Computed values

H–Si(100)(2×1) with one Si–H bond per dimer atom, band of the Mo-Cl stretch of Cl bonded to Mo (mixed with the skeletal bend at Mo bonded to Cl, two O and Si; one mode per cell) at the reacting site after the step Si-H* + MoO2Cl2 → Si-MoO2Cl* + HCl, supercell cross-section 1.2 nm²; GGA-PBEsol (remark: not checked against measurements; another conformer than in r2SCAN+rVV10; the product may have lower forms; rough, from few k-points); infrared intensity (per cell, summed over both in-plane directions) 42 km/mol
SiO2(101) (α-cristobalite, 4.9 single silanols/nm²), band of the Ta-O stretch of OH bonded to Ta (one mode per cell) at the reacting site after the step Ta-O-H* + HfCl4 → Ta-O-HfCl3* + HCl (earlier: TaCl5 binds at O-H and loses Cl as HCl, then H2O replaces the grafted group's Cl with OH, releasing HCl (four times)), supercell cross-section 1.6 nm²; rev-vdW-DF2 (remark: not checked against measurements; the product may have lower forms; less sure, as it couples to atoms that were held); infrared intensity (per cell, field normal to the surface) 46 km/mol
a-InGaZnO4 with 6.9 surface OH sites per nm², band of the Ga-O stretch of O bonded to Ga and Si (mixed with the symmetric Si-O stretch of O bonded to Ga and Si; the lower in wavenumber of 2 such; one mode per cell) at the reacting site after the step O-H* + O-SiMe2(NMe2)* → (O)2SiMe2* + HNMe2 (earlier: SiMe2(NMe2)2 binds at O-H and loses NMe2 as HNMe2), supercell cross-section 1.2 nm²; GGA-PBEsol (remark: not checked against measurements; one small patch, and a learned potential made the glass; the product may have lower forms; rough, from few k-points); infrared intensity (per cell, summed over both in-plane directions) 59 km/mol
bare Ir(111), band of the skeletal bend at N bonded to two C and two Ir (mixed with the skeletal bend at Ir bonded to 9 Ir and N; the 3rd highest in wavenumber of 3 such; one mode per cell) at the reacting site after the step Hf(NMe2)4 → Hf(NMe2)3* + NMe2*, 1.0 nm² cell; GGA-PBEsol (remark: not checked against measurements; the product may have lower forms); infrared intensity (per cell, field normal to the surface) 0.0 km/mol